Computed values

Calculations on rock-salt vanadium monocarbide with WC yield a D(E_F) of 0.530 states/eV per atom and an avg. Fermi velocity v_F of 4.913 10⁵ m/s.